Y2RuIr (space group P4/mmm, tetragonal), Mössbauer hyperfine parameters of 193Ir
functional: DFT (r2SCAN)
quadrupole splitting (Ir): -1.08 mm/s
field gradient Vzz (Ir): -7.00 ×10²¹ V/m²
field gradient's asymmetry (Ir): 0.00

NaCr(CO3)2 (space group R-3)
functional: r²SCAN + SOC
magnetic anisotropy constant: -0.0089 MJ/m³
magnetic anisotropy energy: -0.0056 meV per magnetic atom